Calculated properties

| Compound | System | Method | Ground-state Bader charge of Ga [e] | Atoms-in-molecules (AIM) charge on Ga with the core vacancy present and its charge counted [e] |
|---|---|---|---|---|
| pristine GaN (10-10) facet | surface Ga atom (bonded to 3 N, and to C of the adsorbate; 0.1 Å above the adsorbate-free surface's top heavy atom) beside intact adsorbed CO, coverage 1.01 per nm² | r²SCAN on r²SCAN+rVV10 geometries | 1.29 | 1.52 |